Calculated properties

## HfSe2Cl12 (Fdd2)
r²SCAN+rVV10 results
hole mass (along c): 3.9 m_e
hole mass (along a): 12 m_e
hole mass (along b): 15 m_e

## La4PdSe3 (P2/c)
r²SCAN+rVV10 results
electrons per atom (filled shells, Se 4p): 4.4
band centre from the Fermi level (filled shells, Se 4p): -4.24 eV

## SnTe (Pnma)
r²SCAN+rVV10 results
hole mass (along b): 0.17 m_e
hole mass (along c): 0.19 m_e
hole mass (along a): 0.94 m_e
observed: SnTe (Fm-3m): hole mass = 0.07 m_e, hole mass = 0.094 m_e (3.6e+20 carriers per cm³, cyclotron mass, <100> pockets, p-type, Shubnikov-de Haas)

## Ag3InSn2 (Cmcm)
r2SCAN results
resistivity times mean free path along worst axis: 15.2 ×10⁻¹⁶ Ω m²

## CeCrPO (P4/nmm)
r2SCAN results
states at the Fermi level: 0.73 per eV per atom

## ScIr4Ga3 (P4/mmm)
r2SCAN results
volume: 14.4 Å³ per atom

## indium monobismuthide (Immm)
r²SCAN+rVV10 results
quadrupole coupling size (Bi): 300 MHz
highest NQR line (Bi): 47.0 MHz

## LaRh5P2 (Immm)
r2SCAN results
shear modulus: 69.2 GPa
Young's modulus: 185 GPa
Poisson ratio: 0.34
density: 9.45 g/cm³
hydrostatic bulk modulus: 187 GPa
universal anisotropy index: 1.7

## HfTiP2 (P-3m1)
r2SCAN results
plasma frequency: 2.91 eV
rms Fermi velocity: 4.10 ×10⁵ m/s
resistivity times mean free path: 25.7 ×10⁻¹⁶ Ω m²
lowest plasma frequency: 2.09 eV
highest plasma frequency: 3.24 eV
resistivity times mean free path along best axis: 21.4 ×10⁻¹⁶ Ω m²

## Cs2VCl3F (Immm)
r²SCAN+U+rVV10 results
electron mass (along b): 0.52 m_e

## CaIr2P2 (P3221)
r2SCAN results
field gradient Vzz (Ca): -1.48 ×10²¹ V/m²
field gradient's asymmetry (Ca): 0.62
quadrupole coupling size (Ca): 1.46 MHz
highest NQR line (Ca): 0.300 MHz
field gradient Vzz (P): -3.52 ×10²¹ V/m²
field gradient's asymmetry (P): 0.37

## Cs2Li3I5 (C2/m)
r²SCAN+rVV10 results
elastic constant (C11): 22.5 GPa
elastic constant (C12): 12.8 GPa
elastic constant (C13): 10.1 GPa
elastic constant (C22): 22.1 GPa
elastic constant (C23): 7.8 GPa
elastic constant (C33): 22.8 GPa

## C16H12Br2CuN8 (P-1)
r²SCAN+rVV10 shifted to the HSE06 gap results
refractive index at long wavelengths: 1.83
electronic permittivity: 3.35
refractive index at 589 nm: 1.89
birefringence at long wavelengths: 0.280
birefringence at 589 nm: 0.322
Abbe number: 18

## RhInGa (P-62m)
r2SCAN results
field gradient Vzz (In): 3.81 ×10²¹ V/m²
field gradient's asymmetry (In): 0.95
quadrupole coupling size (In): 71.1 MHz
highest NQR line (In): 10.9 MHz
field gradient Vzz (Ga): -5.09 ×10²¹ V/m²
field gradient's asymmetry (Ga): 0.09

## Y3Au4Ge2Si2 (Immm)
r2SCAN results
absorption of a small sphere in water (400 to 700 nm): 11 μm²/μm³
absorption of a small sphere in water (700 to 1350 nm): 4.9 μm²/μm³

## C6H8CdCl2N2 (P21/m)
r²SCAN+rVV10 results
elastic constant (C11): 31.4 GPa
elastic constant (C12): 10.2 GPa
elastic constant (C13): 15.8 GPa
elastic constant (C22): 34.5 GPa
elastic constant (C23): 8.5 GPa
elastic constant (C33): 28.2 GPa

## V4O7F5 (P1)
r²SCAN+U results
elastic constant (C24): 17.8 GPa
elastic constant (C25): -3.4 GPa
elastic constant (C26): -0.2 GPa
elastic constant (C34): 10.5 GPa
elastic constant (C35): -0.7 GPa
elastic constant (C36): -2.0 GPa

## La2Cu4ZnSn (P-3m1)
r2SCAN results
quadrupole coupling size (Zn): 31.3 MHz
highest NQR line (Zn): 9.38 MHz
field gradient Vzz (Sn): -2.99 ×10²¹ V/m²
field gradient's asymmetry (Sn): 0.00

## selenium(II) bromide (Fd-3m)
r²SCAN+rVV10 results
interband ε2 (3 eV): 5.7
interband ε2 (5 eV): 0.97

## C10H22I2N10NiS2 (P-1)
r²SCAN+rVV10 results
magnetic moment: 0.04 μB per atom

## SrRh2GeAs (I4mm)
r2SCAN results
mean interband ε2 from 800 to 2500 nm: 22

## La3Sn7 (Cmmm)
r2SCAN results
absorption of a small sphere in water (400 to 700 nm): 15 μm²/μm³
absorption of a small sphere in water (700 to 1350 nm): 4.4 μm²/μm³

## Al(NH3)2I3 (C2/m)
r²SCAN+rVV10 results
mean Bader basin volume (Al): 5.0 Å³
mean Bader basin volume (N): 15.5 Å³
mean Bader basin volume (H): 3.9 Å³
mean Bader basin volume (I): 48.5 Å³

## fluorite-type lutetium dihydride (Fm-3m)
r2SCAN results
interband ε2 (3 eV): 7.7
interband ε2 (5 eV): 5.4